{"compound": "diamond cubic Si", "system": "Mn interstitial paired with Ga on a lattice site (Mnᵢ–Ga_{Si}), charge 0, spin 2, about Cs symmetry, nucleus: Si with 4 Si at 2.33 to 2.42 Å and 1 Mn at 2.49 Å, 2.49 Å from the atom with the most spin, mean of 2 alike", "method": "DD-PBE0 on HSE06 geometries", "net spin on the atom (in its Voronoi cell) [electrons]": 0.052}
{"compound": "hydroxylated monoclinic HfO2(-111), with 2.3 terminal OH and 2.3 bridging OH per nm²", "system": "band of the rock of CH2 bonded to C and Si (mixed with the rock of CH3 bonded to C; rock of CH2 bonded to two C; the higher in wavenumber of 2 such; one mode per cell) at the reacting site after the step O-H* + Si(nPr)Cl3 → O-Si(nPr)Cl2* + HCl, 1.3 nm² cell", "method": "r2SCAN+rVV10", "remark": "such values missed their lab check in r2SCAN+rVV10; the product may have lower forms", "harmonic wavenumber [cm-1]": 820}
{"compound": "α-cristobalite SiO2(101) with 4.9 single silanols per nm²", "system": "band of the bend of OH bonded to Si (mixed with the Si-O stretch of O bonded to Hf and Si; the higher in wavenumber of 2 such; one mode per cell) at the reacting site before the step O-Hf(C5H5)(OH)2* + H2O → O-Hf(OH)3* + CpH (earlier: HfCp(NMe2)3 binds at O-H and loses NMe2 as HNMe2, then H2O replaces the grafted group's NMe2 with OH, releasing HNMe2 (twice)), 1.6 nm² cell", "method": "rev-vdW-DF2", "remark": "such values missed their lab check in r2SCAN+rVV10", "harmonic wavenumber [cm-1]": 1072}
{"compound": "periclase (MgO)", "system": "N at the O position paired with Ga at the Mg position (N_{O}–Ga_{Mg}), charge +1, spin 1/2, about C2v symmetry, nucleus: Mg with 5 O at 2.04 to 2.13 Å and 1 N at 2.17 Å, 2.17 Å from the atom with the most spin, mean of 4 alike", "method": "HSE", "remark": "the isotropic part lacks core polarization", "principal ²⁵Mg hyperfine value (smallest in size) [MHz]": 0.67, "principal ²⁵Mg hyperfine value (middle in size) [MHz]": 0.69, "principal ²⁵Mg hyperfine value (largest in size) [MHz]": -2.36}
{"compound": "BH₃ on (CH₃)₃CN/Mo(321) at a precoverage of 3.0 (CH₃)₃CN/nm²", "system": "1.67 nm² cell", "method": "rev-vdW-DF2", "remark": "this method missed its lab check on clean surfaces; the layer rearranges into a lower form than its reference; the search may have missed a lower arrangement of the layer; the clean surface's cell may differ in width", "change in adsorption energy from the clean surface (positive if weaker) [eV]": -0.24}
{"compound": "Ce-doped monoclinic HfO₂ (P21/c) with 6.25% of cation sites substituted", "system": "clamped to the polar phase's (001) plane at +1% biaxial strain, in its own lowest orientation, one quasi-random Hf30Ce2O64 cell", "method": "HSE06 on r2SCAN+rVV10 geometries", "remark": "not checked against measurements", "highest filled level relative to the polar Pca21 film's (aligned at the anions) [eV]": -0.04, "lowest empty level relative to the polar Pca21 film's (aligned at the anions) [eV]": 0.11}
{"compound": "Ta", "space_group": "P42/mnm", "system": "interstitial H, most stable site, H next to 4 Ta", "method": "r²SCAN", "Bader charge of H [e]": -0.71, "Bader volume of H [Å³]": 4.7}
{"compound": "amorphous multicomponent oxide with In, Ga and Zn cations in a mole ratio of 1:2:1", "system": "Zn atom (bonded to 5 O at 1.96 to 2.17 Å), defect-free, quenched sample 8", "method": "r²SCAN", "remark": "such values missed their lab check; a learned potential made the glass", "quadrupole coupling C_Q of ⁶⁷Zn [MHz]": -17.6, "field-gradient asymmetry η": 0.60}
{"compound": "amorphous In-Zn oxide (In:Zn = 1:2)", "system": "In atom (bonded to 5 O; 3.25 Å from the defect) at an O vacancy holding two H (charge +2; as one H on metal and a hydroxyl; the missing O was bonded to 1 In and 3 Zn; nearest metals Zn at 1.7 Å, In at 1.9 Å, Zn at 2.2 Å, Zn at 2.7 Å and In at 3.3 Å)", "method": "HSE06 on r2SCAN geometries", "remark": "such values missed their lab check, which had only other elements; a learned potential made the glass", "quadrupole coupling C_Q of ¹¹⁵In [MHz]": 307}
{"compound": "AlNi", "space_group": "Pm3̄m, No. 221", "system": "Nb diffusing by the vacancy mechanism, on Ni's site, paired with a vacancy of Ni", "method": "RPBE on r2SCAN geometries", "remark": "not checked against measurements", "solute-vacancy binding energy (positive if they attract) [eV]": 0.16}
{"compound": "wurtzite AlN", "space_group": "P6₃mc, No. 186", "system": "Zr at the Al position paired with Si at the Al position (Zr_{Al}–Si_{Al}), charge 0, spin 1, about C1 symmetry, nucleus: Al with 4 N at 1.83 to 1.90 Å, 3.21 Å from the atom with the most spin", "method": "DD-PBE0 on HSE06 geometries", "quadrupole coupling eQVzz/h of ²⁷Al [MHz]": -4.07, "net spin on the atom (in its Voronoi cell) [electrons]": 0.018}
{"compound": "reaction 5 Ti(CH3CH(CH3)O)4(g) + 3 SiH3CH3(g) → Ti5Si3(s) + 20 CH3C(CH3)O(g) + 3/2 C2H4(g) + 16 H2(g)", "method": "RPBE//rev-vdW-DF2", "remark": "this method missed its lab check, putting depositions too far uphill", "electronic reaction energy [eV]": 26.41, "reaction free energy with each gas at 1 bar (200 °C) [eV]": 1.45, "reaction free energy with each gas at 1 bar (300 °C) [eV]": -2.93, "reaction free energy with each gas at 1 bar (400 °C) [eV]": -7.32}
{"compound": "hydroxylated c-In₂O₃(111) (bixbyite) with 3.4 bridging OH per nm²", "system": "etch step *In + *OH + HF(g) + HF(g) → *In-F + HF(g) + H2O(g) (HF turning OH into H2O, with a second HF as the proton's relay), 1.78 nm² cell", "method": "HSE06-D3(BJ)//r2SCAN+rVV10", "theoretical gap of the thin slab with its surface states (before the step) [eV]": 2.70, "highest occupied level of the slab (before the step, relative to vacuum) [eV]": -6.47, "lowest unoccupied level of the slab (before the step, relative to vacuum) [eV]": -3.77, "theoretical gap of the thin slab with its surface states (after the step, with any gaseous product gone) [eV]": 2.70, "highest occupied level of the slab (after the step, with any gaseous product gone, relative to vacuum) [eV]": -6.70, "lowest unoccupied level of the slab (after the step, with any gaseous product gone, relative to vacuum) [eV]": -4.00}
{"compound": "layered hexagonal (held flat) Al0.67Sc0.33N with Hf on 4.17% of the cation sites and C on 4.17% of the anion sites", "system": "stress-free, one quasi-random Al30Sc16Hf2C2N46 cell", "method": "r2SCAN+rVV10", "volume per cation site [Å³]": 22.30, "c/a ratio": 1.256}
{"compound": "amorphous Ga-Zn-O with Ga:Zn = 5:1", "system": "Zn atom (bonded to 5 O; 3.23 Å from the defect) at interstitial H (charge +1; as a hydroxyl; nearest metals Ga at 2.4 Å, Zn at 2.6 Å, Ga at 2.6 Å, Zn at 3.1 Å and Ga at 3.1 Å)", "method": "r²SCAN", "remark": "not checked against measurements; a learned potential made the glass; includes a lasting rearrangement of the glass; without the cell's charged background, about 0.2 eV higher per unit of positive charge; with the core hole its sign may differ", "initial-state Zn 1s binding-energy shift (relative to its element's mean in the defect-free film) [eV]": -0.02, "initial-state Zn 1s binding-energy shift (relative to the same atom without the defect) [eV]": 0.10}
{"compound": "amorphous multicomponent oxide with In, Ga and Zn cations in a mole ratio of 3:1:1", "system": "In atom (with a share of the trapped electrons; neighbours O at 2.14, 2.14 and 2.17 Å; nearest metal Ga at 2.65 Å; 1.52 Å from the defect) at an O vacancy (charge 0; the missing O was bonded to 1 In and 2 Ga; nearest metals In at 1.5 Å, Ga at 1.6 Å, Ga at 2.4 Å, Zn at 2.7 Å and In at 3.4 Å)", "method": "r²SCAN", "remark": "such values missed their lab check, which had only other elements; a learned potential made the glass", "quadrupole coupling C_Q of ¹¹⁵In [MHz]": -366, "field-gradient asymmetry η": 0.72}